Simulation summary

crystal & system & theory & remark & proportion of the CBM wavefunction residing on Ce [%] & E$_{c}$(minority spin) − E$_{c}$(majority spin) [eV] \\
\hline
β-Ga2O3 (C2/m) with Ce on 1.67% of the Ga sites (6.3×10²⁰ cm⁻³) & periodic array of neutral dopants, site beside 6 O, at the undoped r2SCAN lattice, no spin-orbit coupling & LAK on r²SCAN geometries & not checked against measurements; dopant states pin the Fermi level, so the carrier count is an estimate & 0.3 & 0.002 \\
cerium-doped Zn$_{2}$SnO$_{4}$ (P$_{4122}$) with Ce substituting on 3.12% of Zn sites (7.7×10²⁰ cm⁻³) & periodically repeated neutral dopants, site with 4 O neighbors, r2SCAN lattice constants of the pristine host, no SOC & LAK on r²SCAN geometries & not checked against measurements; the relaxation didn't fully converge & 0.6 & 0.005 \\